Simulation summary

Within r2SCAN+rVV10 and r2SCAN, monoclinic Ba2Sr3CaS6 (barium strontium calcium sulfide) (space group C2/m) is found to have a strongest IR peak position of 153 cm-1, an integrated intensity of the strongest infrared absorption band of 728 km/mol, a combined IR intensity of all vibrational modes of 4494 km/mol and an ω_LO,max of 294 cm-1.
Within r2SCAN, RbMgBO3 (space group P213) is found to have a strongest IR peak position of 1336 cm-1, an integrated intensity of the strongest infrared absorption band of 1697 km/mol, a combined IR intensity of all vibrational modes of 3006 km/mol and an ω_LO,max of 1391 cm-1.
Within r2SCAN+rVV10 and r2SCAN, defect chalcopyrite HgGa2Te4 (space group I-4) is found to have a strongest IR peak position of 194 cm-1, an integrated intensity of the strongest infrared absorption band of 281 km/mol, a combined IR intensity of all vibrational modes of 1057 km/mol and an ω_LO,max of 225 cm-1.
Within r2SCAN, tetragonal Ta-Fe-Pt-Sn compound Ta2FePtSn2 (space group I-42d) is found to have a strongest IR peak position of 280 cm-1, an integrated intensity of the strongest infrared absorption band of 1364 km/mol, a combined IR intensity of all vibrational modes of 3848 km/mol and an ω_LO,max of 318 cm-1.
Within r2SCAN, CaWO4 (space group I41/a) is found to have a strongest IR peak position of 793 cm-1, an integrated intensity of the strongest infrared absorption band of 1838 km/mol, a combined IR intensity of all vibrational modes of 4110 km/mol and an ω_LO,max of 903 cm-1.
tetragonal Sr2OTe (space group P4/nmm) was studied in r2SCAN+rVV10 and r2SCAN, where its strongest IR peak position equals 285 cm-1, its integrated intensity of the strongest infrared absorption band equals 1012 km/mol, its combined IR intensity of all vibrational modes equals 1954 km/mol and its ω_LO,max equals 471 cm-1.
Within r2SCAN, monoclinic Ga2Si2O7 (space group P21/c) is found to have a strongest IR peak position of 836 cm-1, an integrated intensity of the strongest infrared absorption band of 1799 km/mol, a combined IR intensity of all vibrational modes of 8270 km/mol and an ω_LO,max of 1237 cm-1.
Within r2SCAN, cubic RhSbS (space group P213) is found to have a strongest IR peak position of 217 cm-1, an integrated intensity of the strongest infrared absorption band of 416 km/mol, a combined IR intensity of all vibrational modes of 711 km/mol and an ω_LO,max of 345 cm-1.